When the Pt<sub>i</sub> defect in α-aluminum oxide (net spin 1 μB at charge +1 and 0 μB at charge 0) is calculated with HSE06 (remark: one vibration describes it poorly; such values missed their lab check), the Huang-Rhys parameter for charge state +1, from the relaxed geometry of charge state 0 is 68, the accepting-mode phonon energy ħΩ for charge state +1, along the +1/0 configuration coordinate is 24 meV, the Huang-Rhys parameter for charge state 0, from the relaxed geometry of charge state +1 is 70, the accepting-mode phonon energy ħΩ for charge state 0, along the +1/0 configuration coordinate is 24 meV, the luminescence band width at 0 K for capture of an electron by the defect with charge +1 is 0.50 eV and the spectral width of the emission at T = 0 K (h⁺ capture, initial q = 0) is 0.51 eV.
We ran HSE06-D3(BJ)//r2SCAN+rVV10 on the reaction O-H* + Ta(NtBu)(NEt2)3 → O-Ta(NtBu)(NEt2)2* + HNEt2 (first ligand exchange) on hydroxylated (001) surface of monoclinic HfO<sub>2</sub>, bearing 7.6 bridging OH groups per square nanometre (1.06 nm² cell) (remark: r2SCAN+rVV10 missed its lab check on barriers; a lower path may exist; the path ends above the lowest product, and the step's own rise may be far lower) and found that its overall kinetic barrier for reaction and desorption (largest cumulative climb between any state and a later one) is 0.96 eV.
We ran LAK on r2SCAN geometries on a Zn atom (bonded to 4 O at 1.89 to 2.09 Å) in a-InZnO (In:Zn = 1:3) (defect-free, quenched sample 7) (remark: such values missed their lab check; a learned potential made the glass) and found that its ⁶⁷Zn quadrupolar coupling constant C_Q is 25.3 MHz.
When a free-standing 0.73 nm thick (100) film of PtAl in P213 (6 atomic layers, both faces Al/Pt-terminated and cut 0.92 Å above the next Al/Pt layer, with 4.2 Cl atoms/nm² adsorbed in an ordered layer on the top face, 300 K, current along the less conductive in-plane <100> axis) is calculated with r²SCAN (remark: not checked against measurements), the ballistic conductance per unit width is 3.48 G₀/nm, the ballistic conductance per unit area is 0.368 ×10¹⁵ S/m², the ballistic G/A as a fraction of the bulk value is 1.82, the CRTA conductivity divided by the bulk value at identical τ is 1.76 and the ballistic conductance ratio G/G<sub>clean</sub> (same crystallographic direction) is 0.778.